Calculated properties

| Formula | Space group | Case | Theory | Cell spin magnetic moment [μB] | Largest on-site spin moment [μB] |
|---|---|---|---|---|---|
| ordered Al1.5Ga0.5O3 | Cm | nitrogen-for-oxygen substitution (site 3 of 6), site fraction 1/24 | PBE | 1 | 0.459 |